Computed values

Crystal  Space group  System  Method  Remark  Result
Si7GeC3Sn3  Cm  -  GGA-PBE  -  density of states within about 0.4 eV of the Fermi level 0.137 states/eV per atom
NiTeSe  P3m1  -  optB88-vdW  -  density of states within about 0.4 eV of the Fermi level 0.473 states/eV per atom
cobalt nickel silicide CoNiSi2  Pmc21  neutral Si vacancy (VSi) (next to 4 Co, 2 Ni and 2 Si), supercell of 32 atoms  r²SCAN  -  density of states within about 0.4 eV of the Fermi level 0.388 states/eV per atom
cobalt nickel boride CoNiB  Fmmm  neutral B vacancy (VB), -2.4% biaxial strain in the (100) plane ({001} in the parent tetragonal cell), 24-atom supercell  MS2  -  density of states within about 0.4 eV of the Fermi level 0.619 states/eV per atom; spin polarisation near the Fermi level -27.47 %; net spin moment of the cell 11.45 μB; largest spin moment on one atom 1.450 μB
strontium titanium ruthenium oxide Sr2TiRuO6  P4/mmm  O-site N (NO) (next to 2 Ru), sublattice concentration 1/24  GGA-PBEsol  doubtful: the average over energy may be far from the value at the Fermi level itself, and can even change the other way  density of states within about 0.4 eV of the Fermi level 0.294 states/eV per atom
YCu2  Imma  neutral Cu vacancy, 24-atom cell  r²SCAN  -  density of states within about 0.4 eV of the Fermi level 0.604 states/eV per atom
WGeSi  I4mm  W-site vanadium, V doping level: 11.1%  GGA-PBEsol  -  density of states within about 0.4 eV of the Fermi level 0.231 states/eV per atom
Na2Zn2AsSb  P4mm  neutral Sb-on-As antisite, 24-atom cell  GGA-PBEsol  -  density of states within about 0.4 eV of the Fermi level 0.079 states/eV per atom
Nb-Ru-Co compound Nb2Ru3Co3  P-4m2  Ru-site Au (AuRu) (next to 4 Co, 4 Nb and 4 Ru), Au doping level: 8.33%  r²SCAN  -  density of states within about 0.4 eV of the Fermi level 0.936 states/eV per atom
HfTa2TiO8  Cmm2  -  r²SCAN  -  density of states within about 0.4 eV of the Fermi level 0.317 states/eV per atom; spin polarisation near the Fermi level 68.17 %; largest spin moment on one atom 1.048 μB
AuInGe2N4  I-4  -  r²SCAN  -  density of states within about 0.4 eV of the Fermi level 0.044 states/eV per atom
SrAl2Si2  P-3m1  -  GGA-PBE  -  density of states within about 0.4 eV of the Fermi level 0.143 states/eV per atom
RhCuAl4  I422  -  GGA-PBE  -  density of states within about 0.4 eV of the Fermi level 0.424 states/eV per atom
Zr3C2  R-3c  -  GGA-PBEsol  -  density of states within about 0.4 eV of the Fermi level 0.608 states/eV per atom; shear modulus (Hill average) 83.04 GPa; Young's modulus (Hill average) 216.7 GPa; elastic constant C11 285.2 GPa; elastic constant C12 158.7 GPa; elastic constant C13 110.3 GPa
CuSb2AlTe5  P3m1  neutral Al-on-Cu antisite defect (AlCu), supercell of 36 atoms  PBE+D3(BJ)  doubtful: the average over energy may be far from the value at the Fermi level itself, and can even change the other way  density of states within about 0.4 eV of the Fermi level 0.258 states/eV per atom
ordered Ga0.5Al0.5  Pm  Al-site Zn (ZnAl) (next to 8 Al and 4 Ga), sublattice concentration 1/16  GGA-PBEsol  doubtful  density of states within about 0.4 eV of the Fermi level 0.339 states/eV per atom